First-principles data

With r2SCAN+U, we obtain for Cu₂ZnPdO₄ [Cmmm, No. 65] a volume of 11 Å³/atom.